Simulation summary

1. Ca3As4 (Fdd2): DD-r²SCANH with spin-orbit coupling calculated VBM–CBM gap 1.07 eV
2. intermetallic RbHg2 (Fd-3m): r2SCAN meta-GGA calculated VBM–CBM gap 0.00 eV
3. potassium barium uranium oxide K4BaU3O12 (R-3): r²SCAN+rVV10 calculated VBM–CBM gap 2.22 eV
4. Rb4Na2Pd3H6 (I4/mmm): HSE06 hybrid DFT calculated VBM–CBM gap 1.08 eV